Crystal & System & Functional & Remark & Result \\
\hline
a-SiO$_2$ with a surface OH coverage of 4.1 per nm² & reaction Mo(cht)(CO)3 → Mo(cht)(CO)2* + CO (Mo(cht)(CO)3 = tricarbonyl(cycloheptatriene)molybdenum) at a full inhibitor layer of trimethoxy(propyl)silane (bound by Si(nPr)(OMe)3 + H* → SiC5H13O2* + CH4O; 2.8 per nm²), less one molecule per cell,, surface cell area 1.45 nm², p = 10 Pa & transition-state theory on ωB97M-V//r2SCAN+rVV10 & not checked against measurements; one patch of a glass that a learned potential made; the slab has a lower form; with estimated vibrations & E$_A$ (Arrhenius) for volatile product desorption at 250 °C 0.24 eV; log10 k$_{des}$ (k$_{des}$ in s⁻¹) for the gaseous product at 250 °C 11.3 \\
a-Al$_2$O$_3$ with a surface OH coverage of 7.2 per nm² & reaction O-H* + MoOCl4 → O-MoOCl3* + HCl at a full inhibitor layer of acetylacetone (enol) (bound by Hacac + OH* → C5H7O2* + H2O; 3.6 per nm²), less one molecule per cell,, surface cell area 1.11 nm², p = 10 Pa & transition-state theory on rev-vdW-DF2//r2SCAN+rVV10 & not checked against measurements; one patch of a glass that a learned potential made; the slab has a lower form; with estimated vibrations & E$_A$ (Arrhenius) for volatile product desorption at 400 °C 0.15 eV; log10 k$_{des}$ (k$_{des}$ in s⁻¹) for the gaseous product at 400 °C 13.1 \\
amorphous Si3N4 with 4.3 NH2 and 4.3 NH per nm² & reaction N-H* + MoCl5 → N-MoCl4* + HCl at a full inhibitor layer of acetic acid (bound by AcOH + NH2* → C2H3O2* + NH3; 4.3 per nm²), less one molecule per cell,, 1.16 nm² cell, gas at 10 Pa & transition-state theory on r2SCAN+rVV10 & not checked against measurements; its edge-sharing tetrahedra may be unusually reactive; one patch of a glass that a learned potential made; the by-product is still bonded; the slab has a lower form; with estimated vibrations & E$_A$ (Arrhenius) for volatile product desorption at 400 °C 0.60 eV; log10(A$_{des}$ / s⁻¹) for the gaseous product at 400 °C 16.0; log10 k$_{des}$ (k$_{des}$ in s⁻¹) for the gaseous product at 400 °C 11.5 \\
a-TiO$_2$ with a surface OH coverage of 4.1 per nm² & reaction O-H* + HfI4 → O-HfI3* + HI, surface cell area 1.46 nm², p = 10 Pa & transition-state theory on optB88-vdW//r2SCAN+rVV10 & not checked against measurements; one patch of a glass that a learned potential made & E$_A$ (Arrhenius) for volatile product desorption at 250 °C 0.44 eV; log10 k$_{des}$ (k$_{des}$ in s⁻¹) for the gaseous product at 250 °C 11.0 \\
a-HfO$_2$ with a surface OH coverage of 6.7 per nm² & reaction O-H* + HfCpCl3 → O-HfCl3* + CpH (HfCpCl3 = trichloro(cyclopentadienyl)hafnium) at a full inhibitor layer of bis(dimethylamino)dimethylsilane (bound by SiMe2(NMe2)2 + H* → SiC4H12N* + C2H7N; 1.7 per nm²), less one molecule per cell,, surface cell area 1.19 nm², p = 10 Pa & transition-state theory on r2SCAN+rVV10 & not checked against measurements; includes a rearrangement of the surface; one patch of a glass that a learned potential made; other bonds change too; with estimated vibrations & E$_A$ (Arrhenius) for volatile product desorption at 250 °C 0.72 eV; log10(A$_{des}$ / s⁻¹) for the gaseous product at 250 °C 16.8; log10 k$_{des}$ (k$_{des}$ in s⁻¹) for the gaseous product at 250 °C 9.9 \\